Simulation summary

- BiPO4 (I41/amd, no. 141): DFT (r2SCAN) E_f -2.06 eV per atom; vs expt.: BiPO4 (monoclinic, P21/c): formation enthalpy -1173 kJ/mol
- Au3InBi (P-3m1, no. 164), (0001) facet: r²SCAN+rVV10 surface energy per unit area 0.32 J/m²
- LaNiGe (P-6m2, no. 187), (11-22) facet, NM calculation: DFT (r2SCAN) electron work function 3.32 eV
- Rh3Zn2Ge (P-3m1, no. 164), (10-12) facet: RPBE RPBE activation energy for H2 dissociation from the gas phase 0.07 eV, dissociation barrier of adsorbed H2 (RPBE) 0.04 eV, RPBE energy of the H2 dissociation transition state relative to the gas-phase molecule and clean surface -0.35 eV, non-dissociative H2 adsorption energy with the RPBE functional -0.40 eV, dissociative chemisorption energy of H2 with fragments on neighbouring sites at the RPBE level -0.58 eV